Computed values

amorphous SiO2 with 4.1 OH per nm², reaction [C2H5O]* + MoO2Cl2 → Cl* + [C2H5O]MoO2Cl at a full inhibitor layer of ethanol (bound by EtOH + OH* → C2H5O* + H2O; 3.4 per nm²), less one molecule per cell,, 1.45 nm² cell
functional: rev-vdW-DF2//r2SCAN+rVV10
remark: not checked against measurements; one patch of a glass that a learned potential made; the slab has a lower form
transition-state energy referenced to the reactants at infinite separation: 0.66 eV
barrier height measured from the adsorbed state: 1.21 eV
ΔE, separated reactants → adsorbed products: 0.09 eV
reaction energy including product desorption, relative to the separated reactants: 0.41 eV

pristine W(110), reaction [C2H3O2]* + Mo(NMe2)4 → NMe2* + [C2H3O2]Mo(NMe2)3* (Mo(NMe2)4 = tetrakis(dimethylamido)molybdenum) at a full inhibitor layer of acetic acid (bound by AcOH → C2H3O2* + ½ H2; 7.4 per nm²), 1.48 nm² cell
functional: optB88-vdW//r2SCAN+rVV10
remark: not checked against measurements; from a constrained structure, not a true saddle
transition-state energy referenced to the reactants at infinite separation: 7.52 eV
barrier height measured from the adsorbed state: 8.24 eV

amorphous Si3N4, surface groups: 4.3 NH2/nm² + 4.3 NH/nm², reaction N-H* + Mo(NtBu)2(NMe2)2 → N-Mo(NtBu)2(NMe2)* + HNMe2 (Mo(NtBu)2(NMe2)2 = bis(tert-butylimido)bis(dimethylamido)molybdenum) at a full inhibitor layer of butanal (bound by butanal → C4H8O*; 0.9 per nm²), 1.16 nm² cell
functional: r2SCAN+rVV10
remark: not checked against measurements; its edge-sharing tetrahedra may be unusually reactive; one patch of a glass that a learned potential made; the slab has a lower form
transition-state energy referenced to the reactants at infinite separation: -0.36 eV
change in transition-state energy due to the inhibitor (inhibited − uninhibited, most favorable site on each): 0.06 eV
ΔE, separated reactants → adsorbed products: -1.14 eV
reaction energy including product desorption, relative to the separated reactants: -0.68 eV

pristine Ru(0001), reaction Hf(NMe2)4 → C8H23HfN4* + H* (by C-H scission; Hf(NMe2)4 = tetrakis(dimethylamido)hafnium) at a full inhibitor layer of acetic acid (bound by AcOH → C2H3O2* + ½ H2; 7.6 per nm²), 1.57 nm² cell
functional: r2SCAN+rVV10
remark: not checked against measurements; a higher saddle may lie on the way; the inhibitors move aside, over an unknown barrier
transition-state energy referenced to the reactants at infinite separation: 2.15 eV
barrier height measured from the adsorbed state: 2.73 eV
change in transition-state energy due to the inhibitor (inhibited − uninhibited, most favorable site on each): 5.72 eV

amorphous Al2O3 surface with an OH density of 7.2 nm⁻², reaction [C6H6N]* + WF6 → F* + [C6H6N]WF5 at a full inhibitor layer of aniline (bound by aniline + OH* → C6H6N* + H2O; 4.5 per nm²), less one molecule per cell,, 1.11 nm² cell
functional: rev-vdW-DF2//r2SCAN+rVV10
remark: not checked against measurements; from a constrained structure, not a true saddle; one patch of a glass that a learned potential made; the slab has a lower form
transition-state energy referenced to the reactants at infinite separation: 0.86 eV
barrier height measured from the adsorbed state: 1.38 eV

organosilicate glass (SiCOH) with CH2 as a quarter of its bridges (modelled as Si32C16O48H32), reaction Si-C + NH3 → Si-NH2 + H-C of one molecule with one Si-C bond, mean over 3 typical bonds
functional: r2SCAN+rVV10
remark: barely checked against measurements; the glass is a bond-switching model; probably about 0.2 eV too low, to judge by coupled cluster on molecules
transition-state energy relative to the gas-phase molecule and pristine glass: 2.24 eV
activation energy Ea from the lowest-energy pre-reaction state at the bond: 2.64 eV

amorphous HfO2 surface with an OH density of 6.7 nm⁻², reaction Hf(NMe2)4 → HfC8H24N4(H)* (in which the surface's O-H bond parts, with what it took from the surface in brackets; Hf(NMe2)4 = tetrakis(dimethylamido)hafnium) at a full inhibitor layer of trimethoxy(phenyl)silane (bound by SiPh(OMe)3 + H* → SiC8H11O2* + CH4O; 2.5 per nm²), less one molecule per cell,, 1.19 nm² cell
functional: rev-vdW-DF2//r2SCAN+rVV10
remark: not checked against measurements; one patch of a glass that a learned potential made; the reference layer relaxed to a lower form
transition-state energy referenced to the reactants at infinite separation: -0.31 eV
barrier height measured from the adsorbed state: 0.51 eV
change in transition-state energy due to the inhibitor (inhibited − uninhibited, most favorable site on each): 1.57 eV

pristine Mo(110), reaction Ru(tmm)(CO)3 → C7H5O3Ru* + H* (by C-H scission; Ru(tmm)(CO)3 = tricarbonyl(trimethylenemethane)ruthenium) at a full inhibitor layer of butanethiol (bound by BuSH → C4H9S* + ½ H2; 5.9 per nm²), less one molecule per cell,, 1.54 nm² cell
functional: r2SCAN+rVV10
remark: not checked against measurements; an unconfirmed saddle
transition-state energy referenced to the reactants at infinite separation: 0.54 eV
barrier height measured from the adsorbed state: 0.88 eV
change in transition-state energy due to the inhibitor (inhibited − uninhibited, most favorable site on each): 5.72 eV